MACE-MPA-0 (machine-learned potential) gives Y4ScCu5 (P4/mmm) a lowest ω_opt(Γ) (< 0 if imaginary) of 47.67 cm^-1. EAM (force field) gives Ti4WCo3 (P4/mmm) a lowest ω_opt(Γ) (< 0 if imaginary) of 82.20 cm^-1. MACE-MPA-0 (machine-learned potential) predicts that Cu2Ru3O8 (C2/m) (remark: doubtful: it relaxed to a cell whose proportions differ from the given one's by over 8%) has a lowest ω_opt(Γ) (< 0 if imaginary) of 68.76 cm^-1. rVV10 gives Mn2SnS6 (C2/m) a lowest ω_opt(Γ) (< 0 if imaginary) of 75.12 cm^-1. PBEsol predicts that CaMg2Rh (Pnma) has a lowest ω_opt(Γ) (< 0 if imaginary) of 77.56 cm^-1. PBEsol predicts that LaYInGa (F-43m) has a lowest ω_opt(Γ) (< 0 if imaginary) of 121.8 cm^-1. PBEsol gives Ga3Al2P3Sb2 (Imm2) a lowest ω_opt(Γ) (< 0 if imaginary) of 45.97 cm^-1. MACE-MPA-0 (machine-learned potential) predicts that NiAgAl2 (P4/mmm) has a lowest ω_opt(Γ) (< 0 if imaginary) of 69.40 cm^-1. PET-OMAD-S+D3(BJ) (machine-learned potential) gives NaAg2Cl3 (I4/mmm) a lowest ω_opt(Γ) (< 0 if imaginary) of 27.19 cm^-1. PBEsol gives ScTiIrNi (F-43m) a lowest ω_opt(Γ) (< 0 if imaginary) of 108.7 cm^-1. PET-MAD-S 1.6 (machine-learned potential) gives SnGe8C (R3m) a lowest ω_opt(Γ) (< 0 if imaginary) of 38.75 cm^-1. PBEsol gives PbGe2F6 (C2/m) a lowest ω_opt(Γ) (< 0 if imaginary) of -29.50 cm^-1. SevenNet-l3i5 (machine-learned potential) predicts that MgZrTiO5 (C2/m) has a lowest ω_opt(Γ) (< 0 if imaginary) of 23.69 cm^-1. PET-OMat-S+D3(BJ) (machine-learned potential) predicts that Bi2Sb4SeTe8 (Cm) has a lowest ω_opt(Γ) (< 0 if imaginary) of 32.35 cm^-1. Stillinger-Weber (force field) gives Cd5SSe4 (I-4) a lowest ω_opt(Γ) (< 0 if imaginary) of 99.89 cm^-1. SevenNet-0 (machine-learned potential) predicts that Sc4Ni2GaGe4 (C2/m) has a lowest ω_opt(Γ) (< 0 if imaginary) of 51.80 cm^-1.